wurtzite indium nitride (P6_3mc), interstitial Fe, q = +2, spin state 2S = 4; hybrid DFT (HSE06); distance from Fe to N (the 3 nearest N): 1.98 Å; stretching force constant between Fe and N (the 3 nearest N): 6.8 eV/Å²; distance from Fe to In (the 3 nearest In): 2.61 Å; stretching force constant between Fe and In (the 3 nearest In): 6.1 eV/Å²; distance from Fe to In (the 4th to 6th nearest In): 2.80 Å; stretching force constant between Fe and In (the 4th to 6th nearest In): 3.4 eV/Å²
wurtzite aluminum nitride (P6_3mc), Fe dopant on an Al site, q = +2, spin state 2S = 3; DFT (r2SCAN) (remark: rough, as its electronic state depends on the k-points); distance from Fe to N (the nearest N): 1.84 Å; distance from Fe to N (the 2nd to 4th nearest N): 1.85 Å